Within DD-r2SCAN + one-dimensional multiphonon theory with HSE06 coupling, the B–Li complex (BGa–LiGa) in wurtzite gallium nitride (total magnetic moment 1 μB for q = +1 and 0 μB for q = 0, metastable configuration at q = 0) (remark: the same atoms are lower as another defect; from an extrapolated curve; such values missed their lab check badly, and real capture can be far faster) is found to have a direct NMP hole capture cross section, 300 K, charge state 0 of 4.8e-16 cm². P on Ge's site next to a vacancy of Ge in diamond-cubic Ge in Fd-3m (net spin 1 μB at charge 0 and 0 μB at charge -1) was studied in DD-r2SCAN + one-dimensional multiphonon theory with HSE06 coupling (remark: the spin is unsure; depends on the cell's size; from an extrapolated curve; near or past the s-wave limit, so it only shows fast capture; such values missed their lab check badly, and real capture can be far faster), where its direct NMP hole capture cross section, 300 K, charge state -1 equals 4.7e-14 cm². Within HISS + one-dimensional multiphonon theory with HSE06 coupling, the Ca–vacancy complex (CaAl–VAl) in wurtzite aluminum nitride in P6₃mc (net spin moment: 1 μB for charge +1, 0 μB for charge 0) (remark: the same atoms are lower as another defect; from an extrapolated curve; such values missed their lab check badly, and real capture can be far faster) is found to have a direct NMP hole capture cross section, 300 K, charge state 0 of 5.7e-20 cm². Within r2SCAN + one-dimensional multiphonon theory with HSE06 coupling, a Sb substitutional on Hf (SbHf) in ordered Hf₀.₅Zr₀.₅O₂ in Pc (net spin moment: 1 μB for charge 0, 0 μB for charge -1) (remark: one charge is never the lowest (negative U); the host also self-traps holes; other routes probably dominate; such values missed their lab check badly, and real capture can be far faster) is found to have a direct NMP hole capture cross section, 300 K, charge state -1 of 6.3e-19 cm².